Computed values

[a fit to the RPA's screening (on r²SCAN's bands)] BaTeF₆ (P2₁, No. 4): inverse range of the screening = 1.39 Å⁻¹
[a fit to the RPA's screening (on r²SCAN's bands)] LiGa₂AsSe₂ (I4̄m2, No. 119): inverse range of the screening = 1.18 Å⁻¹
[a fit to the RPA's screening (on r²SCAN's bands)] Rb₂SnTe₄ (P2₁/m, No. 11): inverse range of the screening = 1.07 Å⁻¹
[a fit to the RPA's screening (on r²SCAN's bands)] CaPdO₃ (Cmcm, No. 63): inverse range of the screening = 1.44 Å⁻¹
[a fit to the RPA's screening (on r²SCAN's bands)] NaMgBrCl₂ (Pnma, No. 62): inverse range of the screening = 1.25 Å⁻¹
[a fit to the RPA's screening (on r²SCAN's bands)] SrPtH₄ (I4/mcm, No. 140): inverse range of the screening = 1.28 Å⁻¹
[a fit to the RPA's screening (on r²SCAN's bands)] Tl3SbS3 (R3m): inverse range of the screening = 1.19 Å⁻¹
[a fit to the RPA's screening (on r²SCAN's bands)] NaBi₃S₅ (C2/m, No. 12): inverse range of the screening = 1.19 Å⁻¹
[a fit to the RPA's screening (on r²SCAN's bands)] MgIn₂SnN₄ (Pmn2₁, No. 31): inverse range of the screening = 1.31 Å⁻¹
[a fit to the RPA's screening (on r²SCAN's bands)] CuSbS2 (C2/c): inverse range of the screening = 1.27 Å⁻¹
[a fit to the RPA's screening (on r²SCAN's bands)] zinc-blende GaSb (F-43m): inverse range of the screening = 1.15 Å⁻¹
[a fit to the RPA's screening (on r²SCAN's bands)] CH2B3N3 (Pmm2): inverse range of the screening = 1.40 Å⁻¹
[a fit to the RPA's screening (on r²SCAN's bands)] Be5O2N2 (P63/mmc): inverse range of the screening = 1.50 Å⁻¹
[a fit to the RPA's screening (on r²SCAN's bands)] NH₄In₈(PH₄)I₁₀ (Pm, No. 6): inverse range of the screening = 1.11 Å⁻¹